bare Co(0001) surface, surface Co atom (bonded to 9 Co, and to C and N of the adsorbate; 0.1 Å below the adsorbate-free surface's top heavy atom) beside intact adsorbed benzotriazole, coverage 1.19 per nm² by r²SCAN ΔSCF on r²SCAN+rVV10 geometries (remark: its lab check passed, but had no case like this; its calibration, in a metal, may not carry over; about the mean of a spin-split line) → core-level Co 2p3/2 binding energy (from the Fermi level, calibrated to one measured line) 778.22 eV